PBE+D3(BJ) predicts that hcp Ag has a mean density of states in a window of roughly ±0.2 eV centred on E$_{F}$ of 0.286 states/eV per atom and an average Fermi velocity of 13.17 10⁵ m/s. RPBE gives Ba3C in P63/mcm (-1% biaxial strain in the (0001) plane) a mean density of states in a window of roughly ±0.2 eV centred on E$_{F}$ of 0.713 states/eV per atom, an energy relative to the unstrained structure of 0.879 meV/atom and a mean in-plane stress σ$_{∥}$ (positive = tensile) of -0.329 GPa.